Computed values

Crystal & System & Functional & r(W–F) of the scissile bond [Å] & Mayer bond index of the W-F bond that the reaction cleaves & W–Si distance (bond formed in the reaction) [Å] & W–Si Mayer BO (bond made in the reaction) & Si–F distance (bond formed in the reaction) [Å] & Si–F Mayer BO (bond made in the reaction) \\
\hline
precursor complex for the gas-phase WOF4 + SiF2 → WO(SiF3)F3 insertion & total electron spin 0 & ωB97X-D3(BJ) & 1.95 & 0.68 & 3.27 & 0.04 & 2.17 & 0.28 \\